First-principles data

* the reaction Si2Cl6* → SiCl2SiCl3* + Cl* on Co/Si-terminated CoSi(100): r²SCAN+rVV10//rev-vdW-DF2 (remark: the same calculation in rev-vdW-DF2 missed its lab check; the slab's lower magnetic state isn't used) intrinsic activation energy of the surface step, from the adsorbed reactant 0.21 eV, apparent activation energy relative to the gas-phase reactant -1.65 eV